Within r2SCAN meta-GGA, ScTiN in Cmmm is found to have a volume per atom of 13.8 A^3/atom.
B2 O4 Sr1 in Pbcn was studied in HSE06 hybrid DFT, where its calculated E_gap equals 6.73 eV.
Within r2SCAN+rVV10, sodium zinc gallium sulfide (NaZn3GaS5) in P213 is found to have an E_f of -0.98 eV/atom.
Within the study of doping limits (r2SCAN, against HSE06's band edges), As1 Cu2 Li1 S4 in I-4 is found to have an E_C − E_F at the n-type doping limit of 0.31 eV.